LAK on r²SCAN+rVV10 geometries run on Nb-substituted 2H-WS₂ (P63/mmc, 2% of W replaced, N_Nb = 3.7×10²⁰ cm⁻³), periodically doped bulk layered solid, neutral dopants, cell held at the pristine r2SCAN+rVV10 size and shape, no spin-orbit interaction (remark: not checked against measurements) finished: band velocity relative to the undoped band's (corrected for the array's band folding, at the Fermi surface) = 0.98, spectral weight kept by the unfolded band (at the Fermi surface) = 89 %, share of the band on Nb (at the Fermi surface) = 4.1 %, share of the band on the replaced atom before doping (at the Fermi surface) = 1.4 %
LAK on r²SCAN geometries run on ZnO (hexagonal, P63mc) with 6.25% Ga occupancy on the Zn site (2.6×10²¹ cm⁻³), without spin-orbit coupling, periodic arrangement of neutral dopant atoms, undoped bulk r2SCAN cell dimensions (remark: not checked against measurements) finished: band velocity relative to the undoped band's (corrected for the array's band folding, at the Fermi surface) = 1, spectral weight kept by the unfolded band (at the Fermi surface) = 97 %, share of the band on Ga (at the Fermi surface) = 5.3 %, share of the band on the replaced atom before doping (at the Fermi surface) = 2.7 %
TASK on r²SCAN geometries run on bulk SiGe (F-43m) in which 3.7% of the germanium sites are occupied by aluminum (impurity density 8.7×10²⁰ cm⁻³), ordered alloy, periodically repeated neutral dopants, lattice constants fixed at the undoped r2SCAN values, no SOC (remark: not checked against measurements) finished: band velocity relative to the undoped band's (corrected for the array's band folding, at the Fermi surface) = 0.98, spectral weight kept by the unfolded band (at the Fermi surface) = 92 %, share of the band on Al (at the Fermi surface) = 3.3 %, share of the band on the replaced atom before doping (at the Fermi surface) = 2.2 %
TASK on r²SCAN+rVV10 geometries run on 2H-WSe2 (P63/mmc) with As on 1% of the Se sites (3.2×10²⁰ cm⁻³), bulk layered crystal, periodic array of neutral dopants, at the undoped r2SCAN+rVV10 lattice, no spin-orbit coupling (remark: not checked against measurements) finished: band velocity relative to the undoped band's (corrected for the array's band folding, at the Fermi surface) = 0.96, spectral weight kept by the unfolded band (at the Fermi surface) = 81 %, share of the band on As (at the Fermi surface) = 3.2 %, share of the band on the replaced atom before doping (at the Fermi surface) = 0.3 %